DFT results

## AgSnF6 (P-1)
HSE06 results
remark: without LO-TO splitting
highest optical phonon frequency at Γ: 607 cm⁻¹

## RbPSe3 (Immm)
r2SCAN results
remark: without LO-TO splitting
highest optical phonon frequency at Γ: 511 cm⁻¹